DFT results

compound, space group, case, functional, result
α-vanadium(V) oxide, Pmmn, "point defect Mn_V, 12.5% Mn doping", r2SCAN meta-GGA, unit cell dimension a 3.564 Å; b-axis length 11.37 Å; lattice parameter c 4.409 Å; average bond length at the dopant site (5 nearest neighbors) 1.789 Å; volumetric strain based on volume per atom 0.141 %
ZrRh3Zn2, P-3m1, "point defect Nb_Zr, 1 out of 6", r2SCAN meta-GGA, unit cell dimension a 4.362 Å; lattice parameter c 10.63 Å; average bond length at the dopant site (14 nearest neighbors) 2.836 Å; volumetric strain based on volume per atom -0.545 %
SrOs2O6, P-31m, -, r2SCAN meta-GGA, unit cell dimension a 5.309 Å; lattice parameter c 5.122 Å; density ρ 7.493 g/cm^3; nearest-neighbor distance averaged over all atoms 2.012 Å; shortest nearest-neighbor distance 1.946 Å
hafnium triselenide (HfSe3), P21/m, "point defect B_Se (site 3 of 3), 1 out of 24", r2SCAN+D3(BJ), unit cell dimension a 5.313 Å; b-axis length 3.705 Å; lattice parameter c 9.364 Å; average bond length at the dopant site (4 nearest neighbors) 2.288 Å; volumetric strain based on volume per atom -3.149 %